DFT results

- ordered Ge0.4Si0.6 (No. 12), +1% biaxial strain parallel to (001): GFN1-xTB (tight binding) theoretical smallest direct gap 0.635 eV
- γ-indium(II) selenide, at a pressure of 4.5 GPa: GW (G0W0@PBE) theoretical smallest direct gap 1.236 eV; vs measured: InSe (rhombohedral, R3m) at ambient pressure: smallest direct gap 1.35 eV
- TaLi5S5 (No. 12): HSE06@PBE theoretical smallest direct gap 1.929 eV
- CdPbO2 (P4mm), at 1 GPa: rSCAN theoretical smallest direct gap 1.909 eV